r2SCAN+rVV10 run on KInSe2 in C2/c finished: mean energy of the filled selenium 4p states measured from the valence band edge = -1.42 eV
r2SCAN+rVV10 run on K2SnAsH in P21/m finished: mean energy of the filled arsenic 4s states measured from the valence band edge = -10.07 eV, arsenic 4p occupation number per atom = 4.1, mean energy of the filled arsenic 4p states measured from the valence band edge = -1.81 eV, hydrogen 1s occupation number per atom = 1.2, mean energy of the filled hydrogen 1s states measured from the valence band edge = -4.70 eV